According to DFT (r2SCAN), the complex formed by hafnium incorporated on the silicon sublattice and a fluorine interstitial in low quartz (silica) (charge -1, atom: O with 1 Si at 1.58 Å and 1 Hf at 1.97 Å, 2.0 Å from the defect) has a Bader charge of O (ground state) of -1.46 e and a change in the Bader charge of O (from the perfect crystal) of 0.16 e.
According to r²SCAN on r²SCAN+rVV10 geometries, a surface O atom (bonded to H and Hf, and to Hf of the adsorbate; level with the adsorbate-free surface's top heavy atom) beside intact adsorbed Hf(NMe2)4 on hydroxylated monoclinic HfO2(-111) surface (2.3 terminal OH/nm², 2.3 bridging OH/nm²) (adsorption density 0.76 nm⁻²) (remark: at best metastable, as a reacted form is lower) has a Bader charge of O (ground state) of -1.31 e and a Bader charge of O (with the core hole, counting its charge) of -0.87 e.